{"formula": "AlGa3N3P", "sg": "#6", "xc": "DFT (LDA)", "remark": "doubtful: it includes the strain energy of another functional's geometry", "energy of mixing from Al4N3P and Ga4N3P in the Pm structure [meV/atom]": 32.16}
{"formula": "Al3GaN3P", "sg": "#6", "xc": "DFT (LDA)", "remark": "doubtful: it includes the strain energy of another functional's geometry", "energy of mixing from Al4N3P and Ga4N3P in the Pm structure [meV/atom]": 2.050}